{"formula": "HgSnBi2", "sg": "Pmmn", "case": "neutral Hg vacancy", "xc": "r²SCAN+rVV10", "change in net spin moment caused by a single vacancy [Bohr magnetons]": 0.00}